Computed values

According to r2SCAN, SnSi₂ [#156] has an average volume per atom of 24.7 Å3/atom.
At the r2SCAN level, SnCuO2 [Pm] shows a DOS within ~0.4 eV of E_F of 0.361 states/eV per atom.